First-principles data

| Crystal | System | Theory | Remark | Result |
|---|---|---|---|---|
| saddle-point configuration for an inward O hop at the Al-terminated Al3Ti(110) surface | the most weakly bound atom of an adsorbed layer of 10.0 O atoms/nm² (7 per cell), with the others left on the surface, between its most stable site on the surface and that up to 2.15 Å deep | rev-vdW-DF2 | the layer reconstructs the surface, and other reconstructions may be lower; rough, as the saddle is mainly a motion of other atoms | O local-mode frequency, lower of two normal to the migration path, host frozen 459 cm-1; higher of the two O vibrational frequencies perpendicular to the path (host atoms fixed) 485 cm-1 |
| atomic O on the Si-terminated tetragonal WSi2(112) surface | 1.2 O atoms/nm², most stable site | rev-vdW-DF2 | - | smallest of the three oxygen vibration frequencies in the rigid-lattice approximation 192 cm-1; O local vibrational mode (LVM) frequency, middle of three, host frozen 518 cm-1; vibrational wavenumber of O in the frozen host (highest of its three modes) 579 cm-1 |
| activated complex for oxygen diffusion into the (111) face of rhodium | the most weakly bound atom of an adsorbed layer of 10.6 O atoms/nm² (6 per cell), with the others left on the surface, between its most stable site on the surface and that up to 2.15 Å deep | rev-vdW-DF2 | the saddle leads to a state with a displaced host atom | O local-mode frequency, lower of two normal to the migration path, host frozen 378 cm-1; higher of the two O vibrational frequencies perpendicular to the path (host atoms fixed) 523 cm-1 |
| single O atom inserted into amorphous Ti35Si22N43 | in one cell, at the most stable site, with nearby atoms Si 1.66, Ti 2.04, Ti 2.12, Ti 2.20 Å away | DFT-r2SCAN | a learned potential made the glass | lowest of the three local vibrational mode (LVM) frequencies of O in the frozen host 419 cm-1; vibrational wavenumber of O in the frozen host (intermediate of three modes) 428 cm-1; vibrational frequency ν_max of O (highest of 3 modes, fixed host) 735 cm-1 |